At the harmonic transition-state theory on RPBE//rev-vdW-DF2 level, the formation of C* and O* from surface-bound CO on the (110) facet of Mo with preadsorbed F at an areal density of 10.7 nm⁻² (surface cell area 1.12 nm²) (remark: the layer has a lower arrangement that the search missed; any barrier to entering the layer is left out) shows a log10 of the reactive sticking coefficient at 300 °C, neglecting site blocking by the layer of -8.7.